Calculated properties

KCuScSe3 in P21/m
functional: r2SCAN+rVV10
wavelength of the reflectance dip: 710 nm
reflectance at the local minimum of the reflection spectrum: 13 %